Simulation summary

β-phase Si3N4 (0001) surface with areal densities of 6.0 NH2/nm² and 6.0 NH/nm², band of the rock of CH3 bonded to N (the highest in wavenumber of 4 such; 2 modes per cell) at the reacting site after the step N-H* + HfCp(NMe2)3 → N-Hf(C5H5)(NMe2)2* + HNMe2, simulation cell of 1.5 nm² by rev-vdW-DF2 (remark: not checked against measurements; the product may have lower forms) -> IR intensity per cell with the field normal to the surface 3.4 km/mol
CaCu5-type Cu5Sr, r²SCAN geometry by r²SCAN + spin-orbit coupling -> ballistic conductance per unit area across the (0001) plane 0.850 ×10¹⁵ S/m², ballistic conductance per unit area across the (10-10) plane 0.557 ×10¹⁵ S/m², ballistic conductance per unit area across the (11-20) plane 0.581 ×10¹⁵ S/m², ballistic conductance per unit area across the (10-11) plane 0.791 ×10¹⁵ S/m²
Co solute at the (20-21)[1-210] STGB in hcp Ru, dopant on Ru site, 4.18 dopant atoms/nm² by LDA + Landauer transport (remark: the same calculation in r2SCAN missed its lab check on pure metals' clean boundaries; what a magnetic solute adds depends strongly on the functional; the functionals differ on the solute's moment; may not be converged; its magnetic state is unsure) -> spin-up specific resistance 1.12 fΩ m², AR_↓ 1.12 fΩ m²
reaction MoH2Cp2* → MoH2(cyclo[CCHCHCHCH])(Cp)* + H* on Mo(110) precovered with 4.6 NH per nm², A = 1.75 nm² by RPBE//rev-vdW-DF2 (remark: the clean surface's value is doubtful) -> transition-state energy relative to that on the clean surface, both referenced to the gas phase 1.01 eV